Computed values

1. TiHf₅Th₁₀O₃₂ (P2), (100) surface: DFT (r2SCAN) specific surface energy 2.49 J/m^2
2. ScAlNb2N4 (P-3m1), (10-10) surface: DFT (r2SCAN) specific surface energy 2.32 J/m^2
3. Sn₂AlInMn₈Mo₂Nb₂ (P4/mmm), (101) surface: DFT (r2SCAN) specific surface energy 1.50 J/m^2
4. Mn3O2Se (C2/c), (100) surface: DFT (r2SCAN) specific surface energy 0.35 J/m^2
5. Cr₃BC (Cmcm), (131) surface: DFT (r2SCAN) specific surface energy 2.65 J/m^2
6. V₇LiAs₈ (C2/m), (001) surface: DFT (r2SCAN) specific surface energy 1.20 J/m^2
7. Na₂Cs₃SiP₃ (Cmce), (001) surface: DFT (r2SCAN) specific surface energy 0.09 J/m^2
8. Re₂W₂ScC₄ (P3̄m1), (0001) surface: DFT (r2SCAN) specific surface energy 3.53 J/m^2
9. BiLa₂S (P6₃/mmc), (101̄3) surface: DFT (r2SCAN) specific surface energy 0.79 J/m^2
10. TiC8 (P6/mmm), (0001) surface: DFT (r2SCAN) specific surface energy 0.74 J/m^2
11. Mn₂MgSr₂As₂O₂ (I4/mmm), (103) surface: DFT (r2SCAN) specific surface energy 0.95 J/m^2
12. ZnReCl6 (P-31c), (11-26) surface: r²SCAN+rVV10 specific surface energy 0.24 J/m^2
13. Ti4VNi2Cu (P4/mmm), (310) surface: DFT (r2SCAN) specific surface energy 2.15 J/m^2
14. Fe₇Bi₅O₁₈ (C2), (001) surface: DFT (r2SCAN) specific surface energy 0.62 J/m^2
15. GaIrMn₄ (P2₁/m), (001) surface: DFT (r2SCAN) specific surface energy 1.78 J/m^2
16. Be₉BO₉N (Cm), (010) surface: DFT (r2SCAN) specific surface energy 1.68 J/m^2